Relaxed structures from a DFT study of interstitial F near the interface of amorphous HfO2 on amorphous InGa3Zn2O8

They can include metastable forms and reference structures, such as a clean host or a free molecule. Learned potentials proposed many of the starting structures, and made any amorphous part.

A periodic cell (FGa60Hf80In20O320Zn40, charge -1), relaxed in HSE06:
521
Lattice="11 11 0 -11 11 0 0 0 25.96" pbc="T T T"
O -4.707 8.366 0.012
Ga 0.859 4.846 0.184
Ga 0.859 15.834 0.15
O 0.65 1.353 0.397
O 0.641 12.336 0.399
Ga -9.2 9.352 0.549
Ga 1.793 9.354 0.564
O 4.488 5.746 0.721
O -6.727 10.984 0.663
O 4.284 10.987 0.659
O 4.522 16.745 0.728
O 0.515 8.052 0.834
O 0.454 19.105 0.844
O -7.565 8.453 0.892
O 3.428 8.457 0.913
O -0.719 16.829 0.91
O -0.74 5.833 0.962
Zn -6.235 12.877 1.023
Zn 4.758 12.888 0.994
In -1.244 2.436 1.126
In -1.245 13.429 1.098
O 7.708 9.946 1.276
O -3.312 9.977 1.305
O 1.827 16.503 1.63
O 1.827 5.503 1.663
O -3.805 5.836 1.726
Zn 7.292 11.832 1.679
Zn -3.713 11.861 1.697
O -3.828 16.836 1.677
Zn -3.925 7.954 1.795
Zn 7.056 7.957 1.758
In -1.238 9.807 1.846
In -1.215 20.762 1.787
O -9.934 10.372 1.927
O 1.016 10.356 1.951
Ga -6.514 9.788 2.105
Ga 4.492 9.774 2.086
Ga -9.59 12.286 2.148
O -4.755 13.617 2.115
O 6.21 13.612 2.137
Zn -5.29 15.575 2.064
Zn 5.708 15.568 2.101
Ga 1.398 12.283 2.151
O -7.836 13.021 2.227
O 3.146 13.024 2.189
Ga 0.51 17.756 2.237
Ga 0.502 6.751 2.275
O -2.021 18.734 2.317
O 0.589 3.013 2.42
O -1.985 7.798 2.36
O 9.349 11.816 2.443
O 0.589 14.022 2.399
In 3.465 17.763 2.433
In 3.462 6.765 2.468
O -1.657 11.855 2.475
O -2.09 14.724 2.531
Ga -2.118 16.612 2.515
O -2.112 3.68 2.6
Ga -2.102 5.564 2.568
Zn 2.657 3.857 2.691
Zn 2.608 14.845 2.697
O -5.789 8.085 2.848
O 5.216 8.089 2.846
O -5.268 11.073 2.995
O 5.766 11.054 2.978
O 1.722 18.83 3.114
O 1.706 7.834 3.158
O 4.272 4.932 3.364
O 4.212 15.922 3.365
O -7.673 10.129 3.494
O 3.326 10.162 3.461
O -0.409 16.791 3.522
O -0.401 5.751 3.558
Zn 7.513 13.821 3.647
Zn -3.444 13.89 3.607
Ga -9.525 9.627 3.712
Ga 1.495 9.644 3.731
Zn 4.036 12.002 3.707
Zn -7.058 11.977 3.799
Ga 0.23 4.053 3.937
Ga 0.149 15.069 3.887
O -0.691 20.569 3.892
O -0.717 9.637 3.993
O -9.837 11.712 4.062
O 1.162 11.745 4.078
O -2.807 6.046 4.312
O -2.812 16.996 4.285
In 10.066 11.748 4.449
O 1.972 4.336 4.519
In -1.982 7.966 4.507
Ga -4.28 10.668 4.465
Ga 6.752 10.683 4.465
In -0.921 11.785 4.51
In -1.968 18.92 4.463
O 7.114 8.918 4.64
O 1.886 15.288 4.557
Ga -5.592 7.902 4.704
Ga 5.453 7.923 4.696
O -3.932 8.901 4.678
O 3.502 6.912 4.888
O -2.979 11.948 4.948
O 8.008 12.027 4.902
O 3.452 17.918 4.884
O -0.761 13.96 5.035
O -0.551 2.909 5.134
O -4.423 14.538 5.074
O 6.553 14.595 5.078
Ga 3.524 5.066 5.185
Ga 3.446 16.076 5.158
O 3.673 12.927 5.293
O -7.455 12.891 5.404
Ga -3.82 16.169 5.546
Ga -3.814 5.206 5.553
O 1.611 9.303 5.587
O 1.596 20.302 5.581
O -5.127 6.459 5.691
O 5.974 6.518 5.694
O 5.905 11.245 5.989
O -5.16 11.266 5.967
In 1.893 12.213 6.031
Ga 2.779 8.04 6.128
In -9.246 12.075 6.091
Ga 2.755 19.043 6.137
Zn -5.965 13.826 6.17
Zn 5.041 13.905 6.176
O -6.436 8.708 6.334
O 4.582 8.726 6.315
O 10.666 11.151 6.399
O -1.277 18.834 6.412
O -1.277 7.873 6.454
O -0.201 11.312 6.551
Zn 0.008 9.297 6.687
Zn -0.015 20.242 6.696
O 4.344 4.59 6.782
Ga -3.546 12.101 6.768
Ga 7.487 12.14 6.788
Ga -0.558 14.385 6.807
O 4.052 15.541 6.831
Ga -0.532 3.365 6.907
Ga -6.273 10.391 7.112
Ga 4.754 10.399 7.111
O -3.167 5.244 7.295
O 1.041 13.615 7.318
O -0.474 16.12 7.32
O -3.076 16.175 7.263
F 1.836 4.17 7.393
O -0.602 5.092 7.446
Zn -5.337 7.229 7.404
Zn 5.684 7.252 7.402
O -7.998 10.954 7.423
O 3.029 10.997 7.401
O -2.029 2.345 7.508
Ga -1.901 6.606 7.647
O -4.672 13.313 7.575
O -1.913 13.311 7.575
O 6.278 13.327 7.576
Ga -1.902 17.599 7.615
O 0.582 2.023 7.704
O 2.05 7.438 7.702
O 2.033 18.439 7.713
O -2.692 10.755 7.781
O 8.347 10.816 7.832
Zn 1.02 5.811 8.137
Ga 10.04 11.754 8.148
O -3.621 7.675 8.243
O 7.431 7.67 8.224
Ga -1.08 11.627 8.205
Zn 0.905 16.91 8.287
O -5.226 10.42 8.598
O 5.785 10.392 8.61
In -3.347 3.633 8.672
Ga 4.246 4.691 8.728
O 0.389 9.836 8.66
In -3.314 14.608 8.678
O 0.412 20.838 8.654
Ga 7.484 9.449 8.837
Ga 4.201 15.682 8.77
O -6.462 6.664 8.875
O 4.567 6.68 8.857
Ga -3.572 9.437 8.862
Ga 2.195 10.34 8.915
Zn 1.813 2.79 8.959
Ga -8.797 10.341 8.965
Zn 1.761 13.667 9.026
O -7.202 13.899 9.134
O -0.841 6.958 9.225
Zn -5.522 12.54 9.189
Zn 5.476 12.539 9.179
O 3.748 13.896 9.155
O -0.807 17.908 9.199
Ga 2.847 18.396 9.448
Ga 2.841 7.395 9.457
O -7.532 9.167 9.614
O 3.455 9.178 9.585
O -4.97 15.649 9.584
O 5.988 15.652 9.588
O 2.36 16.483 9.606
O 2.432 5.534 9.679
Ga -0.302 8.701 10.001
O 1.946 11.786 9.98
O -1.094 12.01 10.035
O 9.896 12.034 10.032
Ga -0.276 19.721 10.007
O 8.958 9.331 10.139
O -2.074 9.368 10.135
O -9.007 11.756 10.053
O -3.817 13.066 10.1
O 7.16 13.091 10.103
In -4.683 6.664 10.184
In 6.324 6.664 10.181
O -2.145 4.187 10.436
O -2.128 15.171 10.443
O 6.436 8.844 10.47
O -4.589 8.855 10.492
O 1.323 7.89 10.605
O 1.326 18.851 10.597
Ga -1.444 5.893 10.663
Ga -6.145 9.902 10.706
Ga 4.876 9.891 10.658
Ga -1.447 16.883 10.671
O 1.155 3.183 10.752
O -6.159 11.719 10.788
O 4.819 11.71 10.757
O 1.112 14.167 10.764
Ga -2.688 11.945 11.016
Ga 8.309 11.962 10.989
Zn 0.46 0.492 11.123
Zn 0.478 11.465 11.148
O -2.863 6.874 11.176
In -7.691 13.014 11.187
In 3.321 13.014 11.19
O -2.855 17.867 11.172
Ga 1.868 4.843 11.408
Ga 1.837 15.824 11.409
Zn -3.753 14.493 11.563
Zn 7.261 14.502 11.573
O 3.544 4.013 11.732
O -0.03 5.346 11.687
Ga -3.057 8.825 11.678
Ga 7.95 8.827 11.67
O 3.526 15.034 11.699
O -0.03 16.349 11.696
O -5.909 6.687 11.87
O 5.103 6.682 11.871
O 0.066 9.634 11.861
O 0.1 20.629 11.854
In -0.697 3.166 12.001
In -0.718 14.162 12.034
O -3.314 10.709 12.219
O 7.682 10.716 12.189
O -6.487 9.387 12.415
O 4.529 9.393 12.378
Ga 4.751 5.062 12.52
Ga 1.128 8.074 12.486
O -2.62 13.115 12.502
O 8.391 13.115 12.493
Ga 4.734 16.068 12.517
Ga 1.135 19.066 12.491
O 0.037 1.33 12.842
O 2.103 6.359 12.819
O 0.018 12.323 12.843
O 2.102 17.352 12.819
O 2.844 11.986 12.926
O -8.122 12.01 12.965
O -4.756 15.124 12.998
O 6.217 15.113 12.984
Zn -5.308 8.069 13.195
Zn 5.695 8.075 13.182
O 1.3 3.779 13.339
O 1.294 14.764 13.34
O -0.409 7.441 13.41
O -3.406 8.269 13.368
O 7.599 8.275 13.359
O -0.404 18.436 13.417
Zn -0.616 10.438 13.475
Zn 10.409 10.447 13.461
Zn 3.459 10.244 13.618
Zn -7.553 10.257 13.641
O -1.278 4.206 13.8
O -1.282 15.213 13.816
Hf 0.244 5.552 13.855
Hf 0.248 16.549 13.871
Hf 1.613 2.017 14.091
O 2.115 8.643 14.051
Hf -3.573 11.817 14.092
Hf 7.435 11.816 14.066
Hf 1.606 12.995 14.095
O 2.114 19.635 14.062
O 4.3 5.262 14.366
O 4.29 16.258 14.361
Zn -2.076 7.501 14.522
Zn -2.067 18.521 14.52
Hf 3.178 6.94 14.69
O -2.079 10.692 14.74
O 8.928 10.693 14.713
O -5.245 13.035 14.726
O 5.755 13.025 14.713
Hf 3.179 17.94 14.703
O -6.078 7.947 14.977
O 4.923 7.952 14.963
Hf 5.704 15.013 15.046
O -10.506 10.727 15.087
O 0.505 10.749 15.076
Hf -5.288 15.023 15.056
O -4.875 10.626 15.281
O 6.137 10.62 15.272
O -2.491 13.145 15.337
O 8.509 13.139 15.325
O 1.655 5.708 15.35
O 1.659 16.7 15.362
O -7.71 10.609 15.544
O 3.292 10.611 15.52
O -7.92 13.502 15.512
O 3.085 13.489 15.494
O -3.7 5.053 15.587
O -0.933 5.959 15.607
O -3.695 16.059 15.617
O -0.923 16.957 15.622
O 0.48 2.13 15.776
Hf -1.886 4.106 15.781
O 0.478 13.145 15.775
Hf -1.879 15.11 15.805
Hf 1.585 9.453 16.149
Hf -1.037 11.846 16.108
Hf 9.957 11.839 16.1
Hf -6.389 11.997 16.114
Hf 4.628 11.981 16.11
O -3.028 18.911 16.149
O -3.044 7.903 16.152
Hf -9.419 9.447 16.162
Hf -4.835 8.861 16.433
Hf 6.17 8.855 16.422
O 2.721 7.68 16.594
O 2.718 18.675 16.605
O 0.002 8.105 16.718
O 0.003 19.103 16.737
O -0.049 4.099 17.025
O 5.412 14.939 17.04
O -0.043 15.096 17.041
Hf 0.67 6.192 17.061
O -5.592 14.936 17.051
Hf 0.676 17.191 17.08
Hf 1.838 2.975 17.161
Hf 1.853 13.98 17.155
O -0.909 10.376 17.504
O 10.073 10.381 17.514
O -5.514 7.175 17.552
O 5.495 7.172 17.552
O -5.061 12.19 17.627
O 5.963 12.197 17.618
O -2.558 4.274 17.703
Hf -1.865 8.487 17.74
O -2.553 15.26 17.726
Hf -4.159 5.609 17.805
Hf -4.157 16.596 17.82
Hf -1.867 19.483 17.754
O -1.462 1.836 17.878
O -6.056 9.689 17.939
O -3.517 9.681 17.915
O 4.935 9.7 17.907
O 7.474 9.665 17.919
O -8.848 10.082 17.907
O 2.155 10.083 17.897
O -1.456 12.819 17.89
O -7.51 12.857 17.895
O 3.512 12.857 17.88
O 2.162 4.824 18.001
O 2.173 15.823 18.009
Hf -7.314 8.064 18.441
Hf 3.69 8.067 18.43
O 1.046 1.77 18.58
O 1.076 12.778 18.571
O -2.762 6.838 18.676
O -2.76 17.824 18.683
Hf -5.731 13.817 18.814
Hf 5.287 13.823 18.807
Hf -0.947 3.648 18.883
O -0.249 5.756 18.896
Hf -0.932 14.628 18.899
O -0.242 16.739 18.914
O 1.664 7.51 18.99
O 1.661 18.497 18.997
Hf -4.605 10.914 19.223
Hf 6.411 10.922 19.214
Hf -0.938 11.396 19.259
Hf 10.079 11.431 19.251
Hf -8.34 11.486 19.326
Hf 2.681 11.488 19.308
O -4.908 15.726 19.445
O 6.077 15.75 19.423
O -0.866 8.432 19.546
O -0.867 19.401 19.556
O 3.834 6.422 19.657
O 3.835 17.429 19.669
O -4.097 13.072 19.809
O 6.921 13.086 19.807
Hf 1.775 5.62 19.91
Hf 1.78 16.607 19.922
O -6.387 11.921 19.997
O 4.636 11.921 19.982
O -7.738 9.401 20.098
O 3.269 9.402 20.092
O -2.649 10.791 20.124
O 8.369 10.797 20.112
O -10.23 10.763 20.173
O 0.777 10.778 20.176
O 0.721 3.901 20.317
O -2.147 4.52 20.253
O 0.74 14.88 20.327
O -2.129 15.499 20.281
Hf -1.544 6.495 20.434
O -1.113 13.057 20.448
O -6.822 14.429 20.436
O 4.194 14.425 20.434
Hf -1.54 17.482 20.446
O -1.143 2.086 20.462
Hf 0.968 8.762 20.507
Hf 0.96 19.753 20.513
O -4.865 9.739 20.944
O 6.143 9.734 20.918
O -8.657 12.599 21.143
O 2.384 12.573 21.133
Hf 4.721 5.313 21.184
Hf 4.74 16.309 21.175
O 0.404 6.787 21.26
O -2.946 7.677 21.319
Hf -3.429 14.268 21.275
Hf 7.617 14.254 21.286
O 0.408 17.769 21.274
O -2.939 18.672 21.324
Hf 0.547 2.307 21.538
Hf 0.579 13.253 21.511
O 2.646 5.59 21.738
O 2.661 16.58 21.745
Hf -2.902 9.616 21.81
Hf 8.102 9.618 21.793
Hf -6.633 9.038 21.87
Hf 4.374 9.042 21.864
O -0.738 9.466 21.932
O -0.727 20.454 21.932
O -4.365 4.898 21.976
O -5.712 7.171 22.009
O 5.277 7.174 22
Hf -6.808 12.998 22.002
Hf 4.225 12.994 21.997
O -4.384 15.908 21.989
O 2.274 8.432 22.143
O 2.281 19.425 22.144
O -1.87 5.706 22.465
O -6.782 10.956 22.529
O 4.254 10.955 22.529
O -4.796 13.149 22.514
O 6.235 13.14 22.508
O -1.884 16.709 22.502
O -2.3 2.813 22.941
Hf -3.768 6.665 22.94
O -2.318 13.782 22.901
O -6.783 14.963 22.9
O 4.242 14.956 22.898
Hf -3.784 17.682 22.947
O 0.465 3.478 23.138
Hf 1.619 6.761 23.068
O 0.484 14.429 23.113
Hf 1.634 17.754 23.07
O 0.412 0.937 23.239
O 0.429 11.909 23.231
O 7.132 8.726 23.444
O -3.816 8.696 23.484
O -2.335 10.733 23.498
O 8.667 10.734 23.477
Hf -0.348 10.135 23.741
Hf -0.335 21.14 23.733
Hf -1.323 15.315 23.815
Hf -1.355 4.382 23.875
O 0.322 8.197 23.974
O -6.726 8.921 24.018
O 4.245 8.913 24.012
O -7.845 12.705 24.024
O 3.169 12.692 24.015
O 0.346 19.195 23.972
O 3.086 6.349 24.395
Hf -3.914 13.214 24.407
Hf 7.102 13.211 24.414
O 3.1 17.352 24.409
O 0.302 5.788 24.518
O -5.213 5.96 24.46
O 5.769 5.964 24.46
O 0.294 16.771 24.478
Hf 3.93 10.849 24.561
Hf -7.084 10.858 24.562
Hf 1.259 2.179 24.672
O -2.524 6.587 24.726
O -4.923 11.309 24.701
O 6.084 11.309 24.705
Hf 1.276 13.147 24.666
O -2.584 17.715 24.744
Hf 4.13 4.479 24.781
Hf 4.14 15.479 24.774
O -2.999 3.958 25.027
O -9.082 10.289 24.951
O 1.922 10.301 24.974
O -2.978 14.97 24.98
Hf -3.511 9.936 25.142
Hf 7.488 9.922 25.116
Hf -0.813 7.351 25.408
Hf 4.602 7.448 25.36
Hf -6.37 7.452 25.356
O -5.591 14.005 25.409
O 5.409 14.002 25.402
O 2.323 14.809 25.445
Hf -0.817 18.34 25.372
O -0.344 3.497 25.541
O 2.32 3.819 25.471
O -1.406 9.402 25.514
O -0.333 14.474 25.509
O -1.4 20.412 25.477
Zn -3.797 5.508 25.815
Zn -3.781 16.509 25.774
O -2.782 12.334 25.883
O 8.223 12.337 25.895
O 6.246 8.395 25.955
